DFT results

tetragonal Zr2WSi2 [P4/mbm, no. 127], neutral Zr vacancy defect, 30-atom cell, from the pure elements by r²SCAN => E_f 4.71 eV